Calculated properties

Compound, Case, Method, Remark, "E_em for hole capture at q = 0 (vertical, if radiative) [eV]", Vertical photoionization energy for hole emission from charge state +1 [eV]
m-HfO₂, "pair made of an interstitial hydrogen atom and a titanium-for-hafnium substitution (Hᵢ–Ti_{Hf}), net spin 0 μB at charge +1 and 1 μB at charge 0, in a metastable form at charge +1", r2SCAN, the host also self-traps holes; such energies were too low in their lab check, 1.96, 3.80